Computed values

Q: What does HSE06 give for an Y_Zr-H_i pair in monoclinic zirconia [No. 14] (charge -1, spin 1/2, about C1 symmetry, nucleus: Zr with 7 O at 2.03 to 2.29 Å, 3.32 Å from the atom with the most spin) (remark: not checked against measurements; this charge is never the stable one)?
A: The CQ(⁹¹Zr) is -22.1 MHz and the nuclear quadrupole coupling asymmetry η is 0.56.